Simulation summary

Calculations on V_Mo[0] in B4 Mo1 Ti1 (P6/mmm) (24-atom cell, from the pure elements) with DFT-HSE06 (remark: doubtful: it includes the strain energy of another functional's geometry) yield a defect formation energy of 0.85 eV.
With AM05, we obtain for Te_Zn[0] (next to 2 S and 2 Te) in S1 Te2 Zn3 (C222) (24-atom cell, from the pure elements) (remark: doubtful: it includes the strain energy of another functional's geometry) a defect formation energy of 1.83 eV.